Computed values

When the neutral Pt vacancy (V_Pt) in WPt2 in Immm, no. 71 (27-atom simulation cell) is calculated with r²SCAN+SOC, the density of states N(E) averaged over approximately EF ± 0.4 eV is 0.520 states/eV per atom.

We ran LDA (VWN) on delta′-NbN in P63/mmc and found that its density of states N(E) averaged over approximately EF ± 0.4 eV is 0.218 states/eV per atom.